{"compound": "Sc2Se3", "space_group": "No. 166", "system": "two-dimensional crystal, thickness of 2 layers", "method": "r2SCAN+D3(BJ)", "ionization potential (IP) [eV]": 6.6}
{"compound": "Fr4OCl2", "system": "(100) thin film, approximately 14 Å thick, indexed in the ordered unit cell, with Cs on the outermost Fr sites", "method": "hybrid DFT (HSE06)", "ionization potential (IP) [eV]": 2.8}
{"compound": "KNaGe2As2", "system": "(11-20) thin film, thickness ~8 Å, Li replacing the outermost Na atoms", "method": "DFT-LDA", "remark": "doubtful: the cells may differ in a second way, such as a distortion that only some of them made, so their differences needn't come from the stated change", "ionization potential (IP) [eV]": 3.1}
{"compound": "CsBF4", "space_group": "No. 62", "system": "(001)-oriented surface, 11.5 Å thick film", "method": "r2SCAN+D3(BJ)-ATM+SOC", "ionization potential (IP) [eV]": 8.9}
{"compound": "Pb3SeTe2", "space_group": "Pmmn", "system": "(010) surface, 9.5 Å film", "method": "DFT-LDA", "ionization potential (IP) [eV]": 4.9}
{"compound": "Li2PdBr6", "space_group": "No. 162", "system": "two-dimensional crystal, layer count 1", "method": "vdW-DF2", "ionization potential (IP) [eV]": 7.4}
{"compound": "As2O3", "space_group": "No. 4", "system": "two-dimensional crystal, layer count 1", "method": "DFT-LDA", "ionization potential (IP) [eV]": 6.3}
{"compound": "MgInBi", "space_group": "No. 216", "system": "(110)-oriented surface, 5.0 Å thick film", "method": "DFT (r2SCAN)", "ionization potential (IP) [eV]": 3.7}
{"compound": "Ra2PbTeO6", "space_group": "No. 225", "system": "(110)-oriented surface, 6.2 Å thick film", "method": "DFT (r2SCAN)", "ionization potential (IP) [eV]": 5.2}
{"compound": "Na2TiO3", "system": "(001) thin film, thickness ~8 Å, Li replacing the outermost Na atoms", "method": "HSEsol", "ionization potential (IP) [eV]": 7.3}
{"compound": "Cu2CdSiS4", "space_group": "I-42m", "system": "(100) surface, 8.1 Å film", "method": "r2SCAN+SOC", "ionization potential (IP) [eV]": 5.8}
{"compound": "CoFCl", "system": "neutral chlorine vacancy in a sheet, supercell size: 36 atoms", "method": "hybrid DFT (HSE06)", "remark": "doubtful", "ionization potential (IP) [eV]": 5.3}